SrCaZnP2 (Cmc21) was studied in r²SCAN with HSE06 band edges, where its p-type doping limit above the VBM equals -0.29 eV and its depth of the n-type pinning level below EC equals -0.31 eV.
Within DFT-r2SCAN, YCrO4F (100) (C2/m) (outermost layer O, subsurface F and Cr) is found to have a surface relaxation Δz of the outer O atoms (relative to the slab center, outward positive) of 0.04 Å.
Within r²SCAN with HSE06 band edges, Co at the Sc position in Sc2Se3 (C2/m) (site 4g at 0 0.33 0) is found to have a luminescence band width at 300 K for capture of a hole by the defect with charge -2 of 0.35 eV.
Within DFT-HSE06, the Be interstitial in GaN (remark: shallow levels aren't counted) is found to have a sole stable charge state q of 2 e.
Within r²SCAN+U+rVV10, the (010) surface of Ta2VF12 (P-1) (ending in half a plane of F over Ta, half a plane of F and V) is found to have a tensile surface stress τ averaged over in-plane directions of 0.1 N/m.
Within DFT-r2SCAN, a small electron polaron in SrMgB2O5 (P21/c) is found to have a polaron stabilization energy of 0.75 eV, a level position below the CBM of 3.27 eV, a structural distortion energy ΔE_dist of 2.52 eV and a hopping energy barrier E_hop of 0.75 eV.
Interstitial Se in YSc3Se6 (P21/m) was studied in DFT-HSE06, where its transition level ε(2+/0) measured from the VBM equals 0.36 eV and its transition level ε(2+/0) measured down from the CBM equals 0.81 eV.
A random alloy of ZnCr0.5Fe1.5O4 (Fd-3m) was studied in r²SCAN+U, where its mixing enthalpy ΔH_mix equals 2.4 meV/atom, its regular-solution interaction parameter equals 0.045 eV per shared site, its net magnetic spin moment μ_spin equals 0.00 μB per atom, its mass per unit volume equals 5.32 g/cm^3 and its excess volume over the linear Vegard interpolation between end members equals 0.0 %.
Within r²SCAN with HSE06 band edges, N at the O position in ordered Ba0.5Ca0.5CO3 (P21/m) (site 4f at 0.35 0.54 0.11) is found to have a transition level ε(1+/0) measured from the VBM of 0.86 eV, a transition level ε(1+/0) measured down from the CBM of 5.87 eV, a transition level ε(0/1-) measured from the VBM of 2.71 eV and a transition level ε(0/1-) measured down from the CBM of 4.02 eV.
Within r²SCAN with HSE06 band edges, Al on Ge's site in monoclinic Cu2GeS3 (Cc) (in the growth that favours it most) is found to have a ΔEf(q = 0) with the Fermi energy at the VBM of 0.80 eV and a ΔEf(q = -1) with the Fermi energy at the VBM of 0.85 eV.
ordered InAs0.875P0.125 (110) (F-43m) (outermost layer In4As3P, subsurface In4As4, from the bulk band edges) was studied in DFT-HSE06, where its IP equals 5.2 eV.
The H interstitial in CdGaON (Pca21) (in the growth that favours it most) was studied in r²SCAN with HSE06 band edges, where its ΔEf(q = +1) with the Fermi energy at the VBM equals -0.61 eV and its ΔEf(q = 0) with the Fermi energy at the VBM equals 1.03 eV.
Within DFT-HSE06, Si on N's site in PtN2S2 (C2/m) is found to have a transition level ε(1+/0) measured from the VBM of 1.95 eV, a transition level ε(1+/0) measured down from the CBM of 0.72 eV, a transition level ε(0/1-) measured from the VBM of 2.17 eV and a transition level ε(0/1-) measured down from the CBM of 0.50 eV.
W at the Nb position in Cu6NbVTe8 (P-42m) (in the growth that favours it most) was studied in r²SCAN+rVV10 with HSE06 band edges (remark: further charges may be stable), where its ΔHf (EF = E_VBM + Eg/2) equals 0.29 eV.
CrI2Cl (C2/m) was studied in r²SCAN+U+rVV10, where its distance between the nearest chromium and chlorine atoms equals 2.38 Å and its distance between the nearest chromium and iodine atoms equals 2.72 Å.
Within DFT-r2SCAN, a random mixed crystal of MgxNi1−xS (x = 0.875) (Fm-3m) is found to have a mean abs. μ_spin in Ni spheres of 1.48 μB.
Within r²SCAN+U, a random mixed crystal of YxGd1−xTiO3 (x = 0.875) (Pnma) is found to have a mixing enthalpy ΔH_mix of 0.3 meV/atom, a regular-solution interaction parameter of 0.012 eV per shared site, a net magnetic spin moment μ_spin of 0.03 μB per atom, a mass per unit volume of 5.51 g/cm^3 and an excess volume over the linear Vegard interpolation between end members of 0.0 %.
Within r²SCAN with HSE06 band edges, the Ge vacancy in GeS2 (I-42d) (remark: further charges may be stable) is found to have a transition level ε(2+/0) measured from the VBM of 0.85 eV, a transition level ε(2+/0) measured down from the CBM of 2.85 eV, a transition level ε(0/2-) measured from the VBM of 2.37 eV and a transition level ε(0/2-) measured down from the CBM of 1.33 eV.
Y10Ge3Sb3 (0001) (P-62m) (outermost layer a half layer of Y, subsurface Y3Ge3) was studied in DFT-r2SCAN, where its workfunction equals 2.5 eV.
A random alloy of Pb0.886Ge0.114Te (Fm-3m) was studied in DFT-HSE06, where its theoretical bowing constant of the band gap equals -1.45 eV.
Within r²SCAN with HSE06 band edges, Se at the P position in SrGe2P2 (P42mc) (in the growth that favours it most) is found to have a ΔHf (EF = E_VBM + Eg/2) of 1.59 eV.
Within r²SCAN with HSE06 band edges, an O-on-F antisite in Mg2(BO3)F (Pnma) (remark: further charges may be stable) is found to have a number of unpaired electrons in the 0 charge state of 1 and a number of unpaired electrons in the -1 charge state of 0.00.
Zr6ON (10-10) (R32) (outermost layer Zr6ON, subsurface Zr6ON) was studied in DFT-r2SCAN, where its surface relaxation Δz of the outer O atoms (relative to the slab center, outward positive) equals -0.14 Å and its surface relaxation Δz of the outer N atoms (relative to the slab center, outward positive) equals -0.21 Å.
Zr5C4O (10-110) (R-3m) (outermost layer Zr5C4O, subsurface Zr5C4O) was studied in DFT-r2SCAN, where its surface formation energy equals 1.6 J m⁻².
Within r²SCAN with HSE06 band edges, Zr at the La position in La2GaN3 (C2/c) (site 8f at 0.24 0.21 0.85) (remark: further charges may be stable) is found to have a luminescence band width at 300 K for capture of a hole by the defect with charge 0 of 0.37 eV.
Within r²SCAN+rVV10, a random alloy of CdTe0.486S0.514 (F-43m) is found to have a mean atomic volume of 29 Å3/atom.
Within r²SCAN+rVV10 with HSE06 band edges, the N interstitial in tungstenite (WS2) (P63/mmc) is found to have a transition level ε(0/1-) measured from the VBM of 0.67 eV and a transition level ε(0/1-) measured down from the CBM of 0.91 eV.
Within DFT-r2SCAN, the (100) surface of TbIrSi3 (I4mm) (ending in TbIrSi3 over TbIrSi3) is found to have a surface formation energy of 1.3 J m⁻².
Within r²SCAN+rVV10, a random mixed crystal of GexSn1−xSe (x = 0.75) (Pnma) is found to have a mixing enthalpy ΔH_mix of 4.7 meV/atom, a regular-solution interaction parameter of 0.050 eV per shared site, a mass per unit volume of 5.50 g/cm^3 and an excess volume over the linear Vegard interpolation between end members of 0.4 %.
Within r²SCAN+rVV10 with HSE06 band edges, S on Se's site in Ge2SeS (P21/m) (in the growth that favours it most) (remark: Its formation energy is below zero at every Fermi level, so either the crystal takes up this defect in bulk, or a competing phase that would limit it isn't listed) is found to have a ΔHf (EF = E_VBM + Eg/2) of -0.11 eV.
An oxygen divacancy in alpha-quartz SiO2 (P3221) was studied in PBE0 (remark: v_O–v_O(+4) may not be converged; v_O–v_O(+2) may not be converged), where its transition level ε(4+/2+) measured from the VBM equals 2.69 eV.
Within DFT-r2SCAN, Ag2GeO3 (010) (P212121) (outermost layer Ag, subsurface O and AgGe, from the bulk band edges) is found to have an IP of 6.1 eV.